Simulation summary

[PET-OMat-S (machine-learned potential)] ZnTiSn (No. 194) (remark: without LO-TO splitting): ω_max(Γ) = 187 cm-1
[MACE-MPA-0 (machine-learned potential)] BaZrTe3 (No. 194): min. optical phonon freq. at Γ (imag. as negative) = -40.32 cm-1
[LDA] antiferrodistortive europium titanate: computed Eg = 0.00 eV
[GGA-PBE] Hf3ZrO8 (P-43m): average electronic part of the relative permittivity = 5.238, isotropically averaged refractive index n(λ → ∞) = 2.289, birefringence (ne − no) = 0.000
[MACE-MPA-0 (machine-learned potential)] Fe5Rh4Ir (No. 83): E_form = -0.02 eV atom⁻¹
[PBE+D3(BJ)] TaWMo2Se8 (No. 8), under uniaxial strain of +2.25% in the [010] direction: strain energy Es = 5.018 meV per atom, axial stress under uniaxial loading (tensile positive) = 3.524 GPa
[GGA-PBE] SiGeCO6 (P2): atomic volume = 12.5 Å^3/atom
[SevenNet-l3i5 (machine-learned potential)] HfTi2ZrO8 (No. 47): E_form = -3.18 eV atom⁻¹
[GGA-PBE] Cd5STe4 (No. 139): density of states N(E) averaged over approximately EF ± 0.2 eV = 0.333 states/eV per atom
[PW91] ZrCo2 (No. 227): density of states N(E) averaged over approximately EF ± 0.2 eV = 1.229 states/eV per atom
[GGA-PBE] Mo4Co3 (R3), at 10 GPa: atomic volume = 13.0 Å^3/atom
[r²SCAN+D3(BJ)] AgSn (Pm-3m): density of states N(E) averaged over approximately EF ± 0.2 eV = 0.335 states/eV per atom
[MACE-MPA-0 (machine-learned potential)] Pb2SSe (No. 123), +3% [001] uniaxial strain, lateral dimensions fixed: strain energy Es = 7.537 meV per atom, axial stress under uniaxial loading (tensile positive) = 2.609 GPa
[LDA] beta-silicon nitride: computed min. direct gap = 4.419 eV; vs observed: Si3N4 (c (cubic), Fd-3m): band gap = 4.8 eV
[GGA-PBEsol] SrZrCo4Ge4 (C2/m): minimum first-shell distance around Ge = 2.262 Å, maximum first-shell bond length around germanium = 2.571 Å
[PET-OMat-S (machine-learned potential)] WMoS4, sheet, +1% uniaxial strain in its plane, at right angles to a shortest lattice vector: min. optical phonon freq. at Γ (imag. as negative) = 140.3 cm-1
[GGA-PBE] BaPbZr2O6 (No. 38): lattice parameter a = 8.418 Å, b-axis lattice constant = 5.952 Å, c-axis length = 6.029 Å, calculated density = 6.848 g/cm3, nearest-neighbor distance averaged over all atoms = 2.183 Å
[GGA-PBEsol] KMnBi (No. 129): atomic volume = 29.4 Å^3/atom
[GGA-PBE] HfMoN (No. 156) (remark: doubtful: it includes the strain energy of another functional's geometry): E_form = -0.88 eV atom⁻¹
[GGA-PBEsol] indium monotelluride, sheet, isotropic in-plane strain of -1%: computed min. direct gap = 1.566 eV
[rVV10] NbMoTe4 (No. 8): density of states N(E) averaged over approximately EF ± 0.2 eV = 0.627 states/eV per atom
[GGA-PBE] CaPtCdSn (No. 38), +3% isotropic strain within the (010) plane: density of states N(E) averaged over approximately EF ± 0.2 eV = 0.390 states/eV per atom
[GGA-PBEsol] Li2NbBiO6 (R-3): conduction-band effective mass = 0.72 m_0
[revPBE] RbInZr2O6 (No. 121), external pressure of 2 GPa: atomic volume = 13.9 Å^3/atom